DFT results

| formula | space group | theory | ΔH$_f$ [eV per atom] |
|---|---|---|---|
| AlCu$_2$Zr | P6$_3$/mmc | MACE-MPA-0 (machine-learned potential) | -0.34 |